Simulation summary

## bare Cu(111), ordered monolayer of the carboxylic acid C7H5F9O2 (R-COOH → RCOO* + ½ H2, R = 1H,1H,2H,2H-perfluorohexyl), 2.6 molecules per nm², 1 per cell
optB88-vdW on rev-vdW-DF2 geometries results
remark: this kind of calculation missed its lab check; such changes were mostly too negative; noisy by about 0.05 eV
change in work function on coating: -0.17 eV

## a-InGaZnO<sub>4</sub>, O atom (bonded to 2 In, 1 Ga and 1 Zn; 3.65 Å from the defect) at an O vacancy (charge +2; the missing O was bonded to 3 In and 1 Ga; nearest metals Ga at 2.1 Å, In at 2.3 Å, In at 2.4 Å, In at 2.5 Å and Zn at 3.1 Å)
HSE06 on r2SCAN geometries results
remark: such values missed their lab check; a learned potential made the glass; includes a lasting rearrangement of the glass
quadrupole coupling C_Q of ¹⁷O: -3.50 MHz

## CHC/C54-TiSi<sub>2</sub>(131) adlayer (Si/Ti-terminated substrate, axes a < b < c), simulation cell of 1.11 nm² in the surface plane
rev-vdW-DF2 results
remark: not checked against measurements
mean formation energy per adsorbate (0.9 per nm², against CH4(g) and H2(g)): 2.43 eV
mean formation energy per adsorbate (1.8 per nm², against CH4(g) and H2(g)): 2.43 eV
mean formation energy per adsorbate (2.7 per nm², against CH4(g) and H2(g)): 2.50 eV
mean formation energy per adsorbate (4.5 per nm², against CH4(g) and H2(g)): 2.70 eV
mean formation energy per adsorbate (5.4 per nm², against CH4(g) and H2(g)): 2.80 eV

## gas-phase dissociation Ga(allyl)3⁺ → Ga(allyl)2 + allyl⁺
ωB97M-V//ωB97X-D3(BJ) results
remark: not checked against measurements
dissociation energy at 0 K: 2.94 eV

## amorphous In-Ga-Zn oxide (In:Ga:Zn = 2:1:3), Zn atom (bonded to 4 O; 3.42 Å from the defect) at interstitial H (charge -1; as H on metal; nearest metals Zn at 1.6 Å, Zn at 1.9 Å, Zn at 2.1 Å, Zn at 2.3 Å and Zn at 3.0 Å)
r²SCAN results
remark: such values missed their lab check; a learned potential made the glass; usually not the lowest form at this charge
quadrupole coupling C_Q of ⁶⁷Zn: -15.4 MHz
field-gradient asymmetry η: 0.80

## H interstitial in 1:1:2 (In:Ga:Zn) amorphous In-Ga-Zn oxide, site average, E<sub>F</sub> at the conduction-band edge, referenced to ½H<sub>2</sub>
HSE06 results
remark: a learned potential made the glass; not checked against measurements
formation energy (charge +1): -0.73 eV
formation energy (charge -1, counting only the hydride at -1): 0.99 eV

## gas-phase electron-impact dissociative ionization e + ReOBr → ReBr⁺ + O + 2e
r2SCAN-D4//ωB97X-D3(BJ) results
remark: not checked against measurements; includes a large, rough spin-orbit shift
thermochemical threshold energy at 0 K: 14.60 eV

## MoO(NH)Cl<sub>3</sub>* → MoOCl<sub>3</sub>* + NH* on the Mo/N-terminated β-Mo<sub>2</sub>N(001) surface
r2SCAN+rVV10//rev-vdW-DF2 results
remark: this method puts whole depositions too far uphill
reaction energy (each species adsorbed separately): -0.61 eV

## C2H6 adsorbed on Si-terminated ZrSi2(021) (axes c < a < b)
rev-vdW-DF2 results
zero-point energy change on adsorption: 0.01 eV
net Bader charge on the adsorbate: -0.04 e
work function change on adsorption (one adsorbate per 0.92 nm²): -0.12 eV
highest harmonic wavenumber of the adsorbate: 3008 cm-1

## 7.6×10²⁰ cm⁻³ Ga-doped SiC (polytype 3C, F-43m, Si-site dopant fraction 1.56%), neutral dopants on a regular lattice, r2SCAN cell of the dopant-free crystal
r²SCAN results
remark: the same calculation in HSE06 missed its lab check
change from spin-orbit coupling in the optical effective mass (undoped host with as many holes in rigid bands): 1 %

## Ir(211) surface reaction cyclo[CH<sub>2</sub>CH<sub>2</sub>CHCHCH]* → HCp* + H* (HCp = cyclopentadiene)
optB88-vdW//rev-vdW-DF2 results
remark: not checked against measurements
reaction energy (each species adsorbed separately): -0.70 eV

## bond scission in adsorbed MoO((CH<sub>3</sub>)<sub>3</sub>CN) yielding the adsorbates MoO and (CH<sub>3</sub>)<sub>3</sub>CN on the Mo(110) facet
harmonic transition-state theory on optB88-vdW//rev-vdW-DF2 results
remark: the same calculation in rev-vdW-DF2 missed its lab check on barriers; no saddle, and the path may rise further
log10 of the backward rate constant in s⁻¹ (300 °C, per site at unit coverages): 10.5

## MgSiO<sub>3</sub> (amorphous), one H2 molecule, most stable site in a single supercell, center 2.43 Å from the nearest unperturbed host atom, shortest guest–host distance d(H–O) = 2.19 Å, static
r2SCAN+rVV10 results
remark: a learned potential made the glass
Bader charge of the molecule: -0.02 e
bond length in the molecule: 0.755 Å
largest displacement of an atom of the glass: 0.09 Å
strain energy of the glass: 0.03 eV

## gas-phase reaction PtMe2(cod) → PtMe2 + cod, cod: 1,5-cyclooctadiene
a collision-limit estimate on ωB97M(2)//PBE0-D3(BJ) results
remark: not checked against measurements
log10 of an upper bound on the high-pressure rate constant in s⁻¹ (200 °C): -8.2
log10 of an upper bound on the high-pressure rate constant in s⁻¹ (300 °C): -3.2
log10 of an upper bound on the high-pressure rate constant in s⁻¹ (400 °C): 0.2

## bimolecular gas-phase exchange GaF<sub>3</sub> + BH<sub>3</sub> → GaHF<sub>2</sub> + BH<sub>2</sub>F
transition-state theory with Eckart tunneling on CCSD(T)//ωB97X-D3(BJ) results
remark: not checked against measurements; in ωB97M-V at 300 °C it's limited by collisions, so only an upper bound; overstated, as the saddle lies below the reactants; its basis overbinds saddles with such heavy atoms, so the barrier is probably too low
log10 of the rate constant in cm³ molecule⁻¹ s⁻¹ (100 °C, high-pressure limit): -9.2
log10 of the rate constant in cm³ molecule⁻¹ s⁻¹ (200 °C, high-pressure limit): -9.2
log10 of the rate constant in cm³ molecule⁻¹ s⁻¹ (300 °C, high-pressure limit): -9.1
log10 of the rate constant in cm³ molecule⁻¹ s⁻¹ (400 °C, high-pressure limit): -9.1

## Si dangling bond bonded to two O atoms and one Si atom near the interface between SiO<sub>2</sub> and Si(110), 1.4 Å into the amorphous SiO2 from interface 1, total charge 0, reaction: Si• + NH3 → Si-NH2 + H
HISS results
remark: one path at one site in one model; the released atom ends up bonded, not free; an end point may not be fully relaxed; the path dips below its end; not checked against measurements
reaction energy (final less initial state): -0.44 eV

## the reaction Al(CH3)3I* → Al(CH3)3* + I* on Al/Sc-terminated Al3Sc(111)
harmonic transition-state theory on r2SCAN+rVV10//rev-vdW-DF2 results
remark: the same calculation in rev-vdW-DF2 missed its lab check on barriers
log10 of the backward rate constant in s⁻¹ (300 °C, per site at unit coverages): 8.1

## ZrO<sub>2</sub> (polar orthorhombic, No. 29) doped with Gd and Nb on 6.25% and 6.25% of the cation sites respectively, at zero stress, single quasirandom Zr<sub>28</sub>Gd<sub>2</sub>Nb<sub>2</sub>O<sub>64</sub> supercell without domain walls, tensor axes: 1 long axis, 3 along P (P = 0 in fluorite)
r2SCAN+rVV10 results
remark: not checked against measurements
elastic constant C11: 354 GPa
elastic constant C22: 375 GPa
elastic constant C33: 360 GPa
elastic constant C23: 122 GPa
elastic constant C13: 105 GPa
elastic constant C12: 138 GPa

## carbon (Fd-3m), Al<sub>C</sub>-O<sub>C</sub> associate, charge -1, atom: Al with 1 O at 1.67 Å and 4 C at 1.79 to 2.23 Å, part of the defect
r2SCAN ΔSCF results
remark: such values missed their lab check, which had only other elements
core-level Al 2p binding-energy shift (relative to Al on C's site at charge -1): 1.09 eV
initial-state part of the Al 2p shift (relative to Al on C's site at charge -1): 1.04 eV
final-state (screening) part of the Al 2p shift (relative to Al on C's site at charge -1): 0.05 eV

## substitutional N on one Al site 2.9 Å below the Al-terminated NiAl(100) surface, structural relaxation displaces nitrogen from the site
rev-vdW-DF2 results
remark: this method missed its lab check on pure metals; the clean slab may be magnetic; run without spin, though it may be magnetic; a host atom moved far off its site; metastable, as a structure with a displaced host atom lies lower
substitution energy (N taken from gaseous NH3 minus 3/2 H2, Al returned to solid Al): 2.88 eV

## the gas-phase protolysis Al(CH3)2Cl + HCl → Al(CH3)Cl2 + CH4
transition-state theory with Eckart tunneling on PW6B95-D3(BJ)//ωB97X-D3(BJ) results
remark: the same calculation in ωB97M-V missed its lab check on rates
log10 of the rate constant in cm³ molecule⁻¹ s⁻¹ (100 °C, high-pressure limit): -14.1
log10 of the rate constant in cm³ molecule⁻¹ s⁻¹ (200 °C, high-pressure limit): -13.9
log10 of the rate constant in cm³ molecule⁻¹ s⁻¹ (300 °C, high-pressure limit): -13.7
log10 of the rate constant in cm³ molecule⁻¹ s⁻¹ (400 °C, high-pressure limit): -13.5

## reaction of the TiO<sub>2</sub> model cluster Ti(OH)<sub>3</sub>-OTi(OH)<sub>3</sub> with two molecules of HF in water that breaks the Ti–O bond, extra explicit H2O: 3, etchant: 1 mol/L, preassociated, pathway: metal binds incoming ligand first
ωB97M-V/SMD//B3LYP-D4 results
remark: this method missed its lab check; the metal has fewer neighbors than in many solids, so may react far more easily than its film; the metal may hold too few waters; ωB97M-V's barriers on metals are below measured ones; forms with a further bridge, which can be much lower, were left out
Gibbs energy barrier at 25 °C (largest rise from the reactants or any minimum reached first): 37.0 kJ/mol
log10 of the Eyring rate per bond in s⁻¹ (25 °C, 1 mol/L of preassociated etchant): 6.3

## gas-phase dissociative ionization e⁻ + SiF3(NHMe) → SiF3 + NHMe⁺ (rearranged) + 2 e⁻
r2SCAN-D4//ωB97X-D3(BJ) results
remark: not checked against measurements
thermochemical threshold energy at 0 K: 10.66 eV

## Rh(PF<sub>3</sub>)<sub>3</sub>⁻ + H dissociation channel of isolated RhH(PF<sub>3</sub>)<sub>3</sub>⁻
ωB97M-V//ωB97X-D3(BJ) results
remark: not checked against measurements
dissociation energy at 0 K: 1.96 eV